Task: estimate the transition-state theory on optB88-vdW//r2SCAN+rVV10 result for the reaction Si-H* + HfCp2Cl2 → Si-Cl* + HfH(C5H5)2Cl (HfCp2Cl2 = dichlorobis(cyclopentadienyl)hafnium) on dimerized Si(100)-(2×1) surface saturated with one H atom per dimer atom (1.18 nm² supercell, gas pressure 10 Pa) (remark: r2SCAN+rVV10 missed its lab check on sticking probabilities).
Answer: Arrhenius activation energy at 250 °C, relative to the adsorbed state 1.27 eV, log10 of the surface reaction rate constant relative to the adsorbed state, k in s⁻¹, T = 250 °C -0.1, decadic logarithm of the reverse reaction rate constant, k in s⁻¹, at 250 °C 7.2 and log10 of the reactive sticking probability at 250 °C -11.6

Q: What does PBEsol ΔSCF on r2SCAN+rVV10 geometries give for a surface Ir atom (bonded to 9 Ir, and to N and Zr of the adsorbate; 0.2 Å above the adsorbate-free surface's top heavy atom; one of 2 alike) beside reacted ZrCp(NMe2)3 (split into C9H17N2Zr (on Ir) and C2H6N (on Ir)) on clean Ir(111) (surface coverage 0.98 nm⁻²) (remark: its lab check passed, but had no case like this; other products may be lower)?
A: The Ir 4f7/2 binding energy (referenced to the Fermi level, calibrated to one measured line) is 60.67 eV and the iridium 4f7/2 core-electron binding energy shift (ΔCEBE) from the same level in the substrate is -0.14 eV.

Q: What does DFT (PBEsol) give for polar orthorhombic HfO2 whose cation sites are 6.25% Y and 3.12% Ce, with 1.56% of the O sites vacant to compensate (zero stress, single Hf29Y2CeO63 SQS cell, homogeneous polarization switching with polar and spacer layers interchanged) (remark: not checked against measurements; another path to the same state is lower)?
A: The transition-state energy for polarization switching, relative to the initial polar state is 88.9 meV per formula unit.

Q: What does PBEsol on rescaled r2SCAN geometries give for NbAs [I41md] (remark: not checked against measurements)?
A: The bulk ballistic conductance per unit area along [001] at 300 K is 0.0222 ×10¹⁵ S/m².

Task: estimate the hybrid DFT (HSE06) result for three-coordinated Si defect (2 × Si, 1 × O neighbors) near the interface of Si(001) with a SiO2/HfO2 stack, SiO2 next to the Si (0.5 Å into the Si from interface 4, the lower (001) face of Si against SiO2, total charge +1, reaction: Si-H + H in a bond of the channel → bare Si + H2) (remark: one path at one site in one model; this method missed its lab check).
Answer: initial-state energy EIS referenced to an isolated neutral DB, H2(g) and a hole at the silicon valence band edge -0.73 eV, relative energy of the transition state (zero: isolated neutral dangling bond + gaseous H2 + hole at the top of the Si valence band) 0.50 eV and ΔE of the final state (reference: dangling bond alone at q = 0, free H2, one hole at the Si VBM) -0.35 eV

Task: estimate the RPBE//rev-vdW-DF2 result for the surface dissociation step H2O2(ad) → 2 OH(ad) on molybdenum(110) (remark: no saddle, as the path falls straight to the products; a reactant or product has no intact minimum).
Answer: apparent activation energy along the proposed path, relative to the reactant in the gas phase -1.16 eV

Task: estimate the DD-RSH-CAM result for a P_Zn center in ZnTe.
Answer: ZPL position for electron capture by a center of charge +1 1.48 eV, Franck-Condon shift dFC for capture of an electron by a center of charge +1 0.87 eV, mean energy of the phonons coupled to electron capture by a center of charge +1 22 meV, lower-bound estimate of the Huang–Rhys parameter S for electron trapping in charge state +1 39.9, classical electron capture barrier for charge state +1 0.11 eV and peak emission energy Eem for electron capture at charge +1 (if radiative) 0.61 eV

Task: estimate the r2SCAN+rVV10//rev-vdW-DF2 result for the surface reaction CH2CHCCHCHCHC_ads → CHCHCCHCHCHC_ads + H_ads on single-crystal Rh(111) (remark: not checked against measurements; the slab's lower magnetic state isn't used).
Answer: reaction energy relative to isolated adsorbed species, without coadsorbate interactions -0.20 eV

Q: What does r2SCAN+rVV10 give for py adsorbed on a clean copper (111) surface (py = pyridine) (adsorbed as the whole molecule, 1.14 per square nanometre)?
A: The surface deformation energy is 0.09 eV, the adsorbate preparation energy is 0.02 eV, the E_int between the deformed adsorbate and surface is -1.09 eV and the non-local dispersion part of the adsorption energy is -0.34 eV.

Q: What does DFT (r2SCAN) give for a Mo_Y center in YAl3N4 [Cm, no. 8] (chemically ordered alloy) (remark: the spin is unsure)?
A: The number of unpaired electrons per defect of charge +3 is 0.0, the number of unpaired electrons per defect of charge +2 is 1, the number of unpaired electrons per defect of charge +1 is 2, the Mo local moment for q = +2 (PAW sphere) is 0.80 Bohr magnetons and the Mo local moment for q = +1 (PAW sphere) is 1.44 Bohr magnetons.

Task: estimate the PBE0-D3(BJ) on r2SCAN+rVV10 geometries result for the reaction Si-O + HBr → Si-Br + H-O of one molecule with one Si-O bond in Si2N2O in the amorphous state (site selected for a low-energy activated complex, Si–O distance 1.62 Å, first shell of 2 O and 2 N for the attacked Si and 2 Si for the leaving O, Si–O–Si = 120°) (remark: not checked against measurements; a learned potential made the glass).
Answer: reactant complex energy with respect to the isolated molecule and the empty glass 0.23 eV

Q: What does r2SCAN ΔSCF on r2SCAN+rVV10 geometries give for a Hf atom (in ClH4HfN2; bonded to 2 N and Cl, and to 4 N of the surface) of the adsorbed product of the step N-HfCl2(NH2)* + NH3 → N-HfCl(NH2)2* + HCl (earlier: HfCl4 binds at N-H and loses Cl as HCl, then NH3 replaces the grafted group's Cl with NH2, releasing HCl) on β-Si3N4 (0001) with surface densities of 6.0 nm⁻² for NH2 and 6.0 nm⁻² for NH (surface coverage 0.67 nm⁻²) (remark: its lab check passed, but had no case like this; its calibration, in a metal, may not carry over; the product may have lower forms; less sure for a transition metal in a compound)?
A: The hafnium 4f7/2 ionisation energy referred to the adsorbate-free surface's vacuum level after calibration against a single measured line is 19.49 eV.